Calculated properties

Zn3Be3S2Se4 in Cm by PBEsol -> wavenumber of the lowest-lying optical phonon at the Brillouin zone centre (negative if imaginary) 55.91 cm-1, ⟨ε_∞⟩ 6.407, orientationally averaged refractive index in the long-wavelength limit 2.531